Calculated properties

formula & space group & theory & result \\
\hline
Cu3SbSe3 & Pnma & r²SCAN shifted to the HSE06 gap & calculated absorption threshold measured from the band-gap energy 0.47 eV; E_onset (direct absorption, α = 10/μm) 2.11 eV; absorption coefficient at 589 nm from direct transitions 9.8 per μm; maximum theoretical PV efficiency for a 0.5-micrometer-thick absorber (direct absorption only) 19.1 % \\
Zr4RhBi2 & I4/mcm & r2SCAN & calculated fundamental gap including spin–orbit effects 0.00 eV \\